Simulation summary

With r2SCAN+rVV10, we obtain for K3LiU3S8 (R-3m, #166) an effective density of states for holes at T = 300 K of 5.7e+20 per cm³, an energy separation to the next valence band of the same spin of 0.00 eV and a ΔE to VB top of opposite spin of 1.39 eV.
Calculations on KAl2Br8 (P-1, #2) with r2SCAN+rVV10 yield an effective density of states for holes at T = 300 K of 7.7e+20 per cm³ and an energy separation to the next valence band of the same spin of 0.00 eV.
Calculations on CeNiF6 (Fm-3m, #225) with r2SCAN+U yield an effective density of states for holes at T = 300 K of 1.9e+21 per cm³, an energy separation to the next valence band of the same spin of 0.00 eV and a ΔE to VB top of opposite spin of 0.17 eV.
Calculations on KMo2O2Cl7 (C2/c, #15) with r2SCAN+U+rVV10 yield an effective density of states for holes at T = 300 K of 5.1e+20 per cm³, an energy separation to the next valence band of the same spin of 0.00 eV and a ΔE to VB top of opposite spin of 0.47 eV.
Calculations on Li2FeV(P2O7)2 (P1) with r2SCAN+U yield an effective density of states for holes at T = 300 K of 4.5e+20 per cm³, an energy separation to the next valence band of the same spin of 0.17 eV and a ΔE to VB top of opposite spin of 1.61 eV.
With r2SCAN, we obtain for PbY6O12 (P-1, #2) an effective density of states for holes at T = 300 K of 1.9e+20 per cm³, an energy separation to the next valence band of the same spin of 0.00 eV and a ΔE to VB top of opposite spin of 0.03 eV.
Calculations on Dy2Mo2O7 (I41/a) with r2SCAN+U yield an effective density of states for holes at T = 300 K of 1.7e+20 per cm³, an energy separation to the next valence band of the same spin of 0.05 eV and a ΔE to VB top of opposite spin of 1.97 eV.
With r2SCAN+rVV10, we obtain for TlNpS2F (P21/m) an effective density of states for holes at T = 300 K of 3.4e+20 per cm³, an energy separation to the next valence band of the same spin of 0.00 eV and a ΔE to VB top of opposite spin of 0.46 eV.
With r2SCAN+U+rVV10, we obtain for CsMoCl6 (R3m, #160) an effective density of states for holes at T = 300 K of 7.3e+20 per cm³, an energy separation to the next valence band of the same spin of 0.38 eV and a ΔE to VB top of opposite spin of 0.44 eV.
Calculations on CeCrS3 (Pnma, #62) with r2SCAN yield an effective density of states for holes at T = 300 K of 3.6e+20 per cm³, an energy separation to the next valence band of the same spin of 0.01 eV and a ΔE to VB top of opposite spin of 0.03 eV.
With r2SCAN+U, we obtain for La4Co3RuO12 (P-1, #2) an effective density of states for holes at T = 300 K of 5.6e+19 per cm³, an energy separation to the next valence band of the same spin of 0.11 eV and a ΔE to VB top of opposite spin of 0.05 eV.
With r2SCAN+rVV10, we obtain for Tl2NpBr6 (P-31m, #162) an effective density of states for holes at T = 300 K of 1.1e+19 per cm³, an energy separation to the next valence band of the same spin of 0.37 eV and a ΔE to VB top of opposite spin of 0.45 eV.
Calculations on Ba2InF8 (P-1, #2) with r2SCAN yield an effective density of states for holes at T = 300 K of 7.5e+20 per cm³, an energy separation to the next valence band of the same spin of 0.03 eV and a ΔE to VB top of opposite spin of 0.01 eV.
Calculations on Sr2EuTaO6 (R-3, #148) with r2SCAN yield an effective density of states for holes at T = 300 K of 4.7e+20 per cm³, an energy separation to the next valence band of the same spin of 0.00 eV and a ΔE to VB top of opposite spin of 0.83 eV.
Calculations on Cs2RhCl2F4 (I4/mmm, #139) with r2SCAN yield an effective density of states for holes at T = 300 K of 2.5e+20 per cm³, an energy separation to the next valence band of the same spin of 0.00 eV and a ΔE to VB top of opposite spin of 0.21 eV.
Calculations on CuGa2(SeO3)4 (P21/c, #14) with r2SCAN+rVV10 yield an effective density of states for holes at T = 300 K of 1.4e+21 per cm³ and an energy separation to the next valence band of the same spin of 0.05 eV.
With r2SCAN, we obtain for NaBaFeH6 (F-43m, #216) an effective density of states for holes at T = 300 K of 2.8e+21 per cm³, an energy separation to the next valence band of the same spin of 0.00 eV and a ΔE to VB top of opposite spin of 0.69 eV.
With r2SCAN, we obtain for Y14Ge4O29F5 (P1) an effective density of states for holes at T = 300 K of 2e+20 per cm³, an energy separation to the next valence band of the same spin of 0.08 eV and a ΔE to VB top of opposite spin of 0.23 eV.
Calculations on LiAgPu2Se4 (P2/m, #10) with r2SCAN yield an effective density of states for holes at T = 300 K of 1.3e+19 per cm³, an energy separation to the next valence band of the same spin of 0.21 eV and a ΔE to VB top of opposite spin of 0.83 eV.
Calculations on Cu2CoFe3(PO4)6 (R3, #146) with r2SCAN+U yield an effective density of states for holes at T = 300 K of 2.2e+20 per cm³, an energy separation to the next valence band of the same spin of 0.01 eV and a ΔE to VB top of opposite spin of 0.02 eV.
With r2SCAN+rVV10, we obtain for Cs2CoCrS4 (Fddd) an effective density of states for holes at T = 300 K of 2e+20 per cm³, an energy separation to the next valence band of the same spin of 0.00 eV and a ΔE to VB top of opposite spin of 0.79 eV.
With r2SCAN+U, we obtain for CuMoF6 (P-1) an effective density of states for holes at T = 300 K of 4.9e+20 per cm³, an energy separation to the next valence band of the same spin of 0.17 eV and a ΔE to VB top of opposite spin of 1.04 eV.
Calculations on Na2AmIO6 (R-3, #148) with r2SCAN yield an effective density of states for holes at T = 300 K of 5.1e+20 per cm³, an energy separation to the next valence band of the same spin of 0.00 eV and a ΔE to VB top of opposite spin of 2.10 eV.
Calculations on EuZnH4 (Pnma, #62) with r2SCAN yield an effective density of states for holes at T = 300 K of 1.5e+21 per cm³, an energy separation to the next valence band of the same spin of 0.00 eV and a ΔE to VB top of opposite spin of 2.50 eV.